Ge11SiC4 in #6, B(C) (site 1 of 4), 1 in every 8 substituted by r2SCAN-L (remark: doubtful: it includes the strain energy of another functional's geometry) -> substitution energy -1.30 eV
intermetallic Pd4CuSn(010) slab in #12, 17.2 Å slab by hybrid DFT (HSE06) (remark: doubtful: it includes the strain energy of another functional's geometry) -> surface energy 1.34 J/m²